With HSE06 on r2SCAN geometries, we obtain for the recoil ejection of F from the surface of (OH + H)/Si(100)-(2×1) (one pair per dimer, all OH on one side of the row, then OH → F at 0.8 nm⁻²) (momentum imparted along the outward normal to F lying 0.59 Å below the uppermost atom and held to the surface by 1 F-Si bond, 1.18 nm² surface cell at 0 K) (remark: the same calculation in r2SCAN missed its lab check on differences between elements' cohesive energies) a frozen-atom removal energy (to take neutral F far away with every atom frozen) of 5.73 eV.